{"formula": "an O vacancy with 2 N in place of 2 O beside it near the interface of amorphous SiO2 on amorphous InGaZnO4", "case": "0.8 Å into the amorphous InGaZnO4 from interface 1", "xc": "HSE06", "remark": "one site in one model; shallow levels aren't counted; involves a charge at which two N have bonded as N2 or its anion; includes a wider rearrangement of the stack; its depth differs with its charge", "stable charge state at the a-InGaZnO4 VBM [e]": 6}